DFT results

HSE06-D3(BJ) on r2SCAN+rVV10 geometries predicts that a bilayer of MoSiGeN4 (N-Ge-N-Mo-N-Si-N from the bottom) on MoSi2N4 in AbBcBbA AcCbCcA stacking (sites lettered from the bottom, anions in capitals, strained to a common lattice) (remark: not checked against measurements; sensitive to the layer spacing, which this method didn't relax) has a total energy minus that of the AbBcBbA BaAcAaB stacking of 113.25 meV per unit cell.